Computed values

Formula	Case	Functional	Remark	Result
bare Ru(0001)	surface Ru atom (bonded to H and 9 Ru, and to C of the adsorbate; level with the adsorbate-free surface's top heavy atom; one of 2 alike) beside intact adsorbed C2H4, coverage 0.99 per nm²	r2SCAN+rVV10	-	d(Ru–H) 1.97 Å; Ru-Ru bond length (min) 2.59 Å; largest bonded Ru–Ru distance 2.76 Å; ruthenium–carbon bond distance to the adsorbate 2.36 Å
bare RuAl(110)	surface Ru atom (bonded to H, 6 Al and 4 Ru; level with the adsorbate-free surface's top heavy atom) beside intact adsorbed SiH3(NiPr2), coverage 1.00 per nm²	r2SCAN+rVV10	at best metastable, as a reacted form is lower	d(Ru–H) 2.03 Å; length of the shortest ruthenium–aluminum bond 2.57 Å; distance from Ru to its farthest bonded Al neighbor 2.60 Å; Ru-Ru bond length (min) 2.98 Å; largest bonded Ru–Ru distance 3.02 Å